DFT results

| Crystal | System | Method | Remark | Result |
|---|---|---|---|---|
| Mg in place of one Si atom in the top plane of the Si-terminated IrSi(011) surface | axes b < a < c | r2SCAN+rVV10 on rescaled rev-vdW-DF2 geometries | the same calculation in rev-vdW-DF2 missed its lab check on pure metals | substitution energy (Mg taken from solid Mg, Si returned to solid Si) 0.34 eV |
| Al(N(CH3)2)F2 adsorbed at the Al/Ir-terminated (110) face of IrAl | - | rev-vdW-DF2 | this method missed its lab check on binding energies | harmonic free energy of adsorption at 10 Pa (200 °C) -1.16 eV; harmonic free energy of adsorption at 10 Pa (300 °C) -0.87 eV; harmonic free energy of adsorption at 10 Pa (400 °C) -0.58 eV |
| Si(100)-(2×1), with one Cl on each dimer atom | AsH3 adsorbed, 1.18 nm² cell, gas at 10 Pa | transition-state theory on r2SCAN+rVV10 | not checked against measurements | log10 of the equilibrium fractional coverage by the intact molecule, ignoring reactions (250 °C) -9.0 |
| chlorinated m-HfO2(-111), Cl areal density 9.2 × 10¹⁴ cm⁻² | reaction Hf* + Cl* + iPrOH(g) → Hf(OiPr)* + HCl(g) at a top Hf atom (originally bonded to 4 O and 3 Cl), surface area of 1.31 nm² per cell | ωB97M-V//r2SCAN+rVV10 | not checked against measurements; a state may be metastable; includes the strain of a crowded layer; may include a rearrangement of the surface | reaction energy of the ligand's uptake -0.34 eV |